Within r2SCAN+rVV10, CeCs3Te6U2 [C2/m] is found to have a magnetic moment of 0.58 μB per atom.

BCo5Si2 [I4/mcm] was studied in r2SCAN meta-GGA, where its shortest Co–B bond length equals 2.16 Å, its shortest Co–Co bond length equals 2.17 Å and its shortest Co–Si bond length equals 2.23 Å.

SnTiV2 [Ama2] was studied in r2SCAN meta-GGA, where its plasma energy equals 1.31 eV, its rms electron group velocity at E_F equals 1.26 ×10⁵ m/s, its ρλ equals 38.3 ×10⁻¹⁶ Ω m², its minimum unscreened plasma frequency equals 1.14 eV, its Drude plasma energy (maximum over directions) equals 1.47 eV and its resistivity × MFP along the best axis equals 30.7 ×10⁻¹⁶ Ω m².

Within r2SCAN meta-GGA, InP2Se3Y6 [C2/m] is found to have a resistivity × MFP, worst axis of 37.3 ×10⁻¹⁶ Ω m².

Within r2SCAN+rVV10, AsP [P-3m1] is found to have a reflectance at a wavelength of 450 nm of 36 %, a reflectance at a wavelength of 550 nm of 34 %, a reflectance at a wavelength of 633 nm of 35 % and a reflectance at a wavelength of 650 nm of 35 %.

Within HSE06 hybrid DFT, Rb2AuCl [Cmcm] is found to have a computed minimum direct energy gap of 0.66 eV, a computed band gap with SOC of 0.69 eV and a computed smallest same-k valence-to-conduction gap with SOC of 0.69 eV.

LiBS3 [Pnma] was studied in r2SCAN meta-GGA, where its computed E_gap equals 1.51 eV.

HZO [P-4m2] was studied in r2SCAN shifted to the HSE06 gap, where its n_⊥c (λ = 589 nm) equals 2.20 and its refractive index at 589 nm for light polarized along c equals 2.10.

Within r2SCAN+U, B4NiO10Sc2 [P21/c] is found to have a K/μ of 1.56, a speed of sound (longitudinal) of 9.71 km/s, a transverse wave speed c_T of 5.70 km/s, a Debye velocity of 6.32 km/s, a Debye temperature T_D of 930 K and a minimum lattice contribution to the thermal conductivity of 2.9 W/(m K).

Within r2SCAN meta-GGA, Ni2RhSc4Zn [R-3m] is found to have a reflectance at a wavelength of 450 nm of 36 %, a reflectance at a wavelength of 550 nm of 37 %, a reflectance at a wavelength of 633 nm of 43 % and a reflectance at a wavelength of 650 nm of 45 %.

Within r2SCAN meta-GGA, H3RbSn [Pnma] is found to have an energy offset between the first and second valence bands of 0.00 eV.

Br8CsMn2Pd [P-1] was studied in r2SCAN+U+rVV10, where its energy offset ΔE to the next same-spin valence band equals 0.07 eV.